W₃GeSi₅, film with its surfaces parallel to the (110) planes, thickness ≈ 9 Å, Pt substituted for the outermost Ge
functional: PBEsol
near-Fermi-level density of states (DOS, window half-width ≈ 0.2 eV): 0.482 states/eV per atom

LaCuZnGa₂(100) surface in #119, 4.3 Å thin film
functional: HSE06
near-Fermi-level density of states (DOS, window half-width ≈ 0.2 eV): 0.714 states/eV per atom

AuSb(110) surface in #225, 10.0 Å thin film
functional: BEEF-vdW
near-Fermi-level density of states (DOS, window half-width ≈ 0.2 eV): 0.716 states/eV per atom

Mg₅Bi, film with its surfaces parallel to the (10-10) planes, ~8 Å thick ({11-20} of the parent hexagonal lattice), outermost Mg replaced by Cd
functional: PBEsol
near-Fermi-level density of states (DOS, window half-width ≈ 0.2 eV): 0.400 states/eV per atom

Pt3Cu in P4/mmm, (110) surface, 5.8 Å film
functional: vdW-DF2
near-Fermi-level density of states (DOS, window half-width ≈ 0.2 eV): 1.357 states/eV per atom

NiAgCu4Al2 in R3m
functional: PBEsol
near-Fermi-level density of states (DOS, window half-width ≈ 0.2 eV): 0.311 states/eV per atom
Voigt–Reuss–Hill shear modulus: 32.64 GPa
aggregate Young's modulus Y (VRH): 91.39 GPa
second-order elastic constant C11: 256.6 GPa
second-order elastic constant C12: 117.6 GPa
second-order elastic constant C13: 86.57 GPa

VNi₂Ge, film with its surfaces parallel to the (010) planes, thickness: approx. 8 Å, indexing: ordered cell, substitution: Co for outermost Ni
functional: PBEsol
near-Fermi-level density of states (DOS, window half-width ≈ 0.2 eV): 0.991 states/eV per atom

NbMo₃S₈ in #8, nanosheet, N = 2 layers
functional: rev-vdW-DF2
near-Fermi-level density of states (DOS, window half-width ≈ 0.2 eV): 0.290 states/eV per atom

ordered TaW₀.₈Mo₀.₂(101) surface in #123, 12.6 Å thin film
functional: HSE06
near-Fermi-level density of states (DOS, window half-width ≈ 0.2 eV): 0.572 states/eV per atom

Sr2AgAl in P21/m
functional: PBEsol
near-Fermi-level density of states (DOS, window half-width ≈ 0.2 eV): 0.759 states/eV per atom
Voigt–Reuss–Hill shear modulus: 9.87 GPa
aggregate Young's modulus Y (VRH): 26.68 GPa
Voigt-Reuss-Hill Poisson ratio ν_VRH: 0.351
speed of sound (longitudinal, polycrystalline): 3.248 km/s
v_t (polycrystal): 1.556 km/s

YRhPO(100) surface in #129, 3.9 Å thin film
functional: PBEsol
remark: doubtful
near-Fermi-level density of states (DOS, window half-width ≈ 0.2 eV): 0.868 states/eV per atom

LaFeSi3 in I4mm
functional: PBEsol+SOC
near-Fermi-level density of states (DOS, window half-width ≈ 0.2 eV): 0.457 states/eV per atom

FeNi₅ in #47
functional: PBEsol
near-Fermi-level density of states (DOS, window half-width ≈ 0.2 eV): 1.152 states/eV per atom
electron spin polarization in an energy window around E_F: -70.50 %
Voigt–Reuss–Hill shear modulus: 105.8 GPa
aggregate Young's modulus Y (VRH): 274.1 GPa
highest spin magnetic moment among all atomic sites: 2.641 μ_B
Voigt-Reuss-Hill Poisson ratio ν_VRH: 0.295

Co₃Pd in #139
functional: TM
near-Fermi-level density of states (DOS, window half-width ≈ 0.2 eV): 0.900 states/eV per atom
mean magnitude of the group velocity on the Fermi surface: 3.332 10⁵ m/s
electron spin polarization in an energy window around E_F: -69.46 %
highest spin magnetic moment among all atomic sites: 1.876 μ_B

YAu, film with its surfaces parallel to the (100) planes, thickness ≈ 11 Å, Pd substituted for the outermost Au
functional: PBEsol
near-Fermi-level density of states (DOS, window half-width ≈ 0.2 eV): 0.657 states/eV per atom

Ca6NiAs2 in P-62m
functional: HSE06
near-Fermi-level density of states (DOS, window half-width ≈ 0.2 eV): 0.458 states/eV per atom

Ni₇GaP₂ in #139
functional: WC
near-Fermi-level density of states (DOS, window half-width ≈ 0.2 eV): 0.531 states/eV per atom

LaIrGe₂Si(100) surface in #107, 8.8 Å thin film
functional: r2SCAN+SOC
near-Fermi-level density of states (DOS, window half-width ≈ 0.2 eV): 0.480 states/eV per atom

La3Pt3P2, (001) film, about 8 Å thick (on the ordered crystal's own axes), with Au for the outermost Pt
functional: HSE06
near-Fermi-level density of states (DOS, window half-width ≈ 0.2 eV): 0.364 states/eV per atom

ZrAuCu(11-20) surface in #187, 8.9 Å thin film
functional: PBEsol
near-Fermi-level density of states (DOS, window half-width ≈ 0.2 eV): 0.975 states/eV per atom

Ru₂PtGa₃(110) surface in #123, 8.6 Å thin film
functional: PBEsol
near-Fermi-level density of states (DOS, window half-width ≈ 0.2 eV): 0.761 states/eV per atom

Hf₅N₄(001) surface in #87, 9.1 Å thin film
functional: PBEsol
near-Fermi-level density of states (DOS, window half-width ≈ 0.2 eV): 0.417 states/eV per atom

V₄Au₂CN(10-10) surface in #164, 7.6 Å thin film
functional: r2SCAN
near-Fermi-level density of states (DOS, window half-width ≈ 0.2 eV): 0.743 states/eV per atom

Hf₄CuZn(101) surface in #124, 3.9 Å thin film
functional: PBEsol
near-Fermi-level density of states (DOS, window half-width ≈ 0.2 eV): 1.395 states/eV per atom